Computed values

[DFT (PBEsol)] clean TiC(100) surface with an adsorbed Nb_6 cluster, lowest-energy isomer identified, without surface reaction (remark: the same calculation in r2SCAN+rVV10 missed its lab check; rests on an intact structure that is metastable against reacting with the surface): energy to split into adsorbed clusters of 3 and 3 atoms = 2.00 eV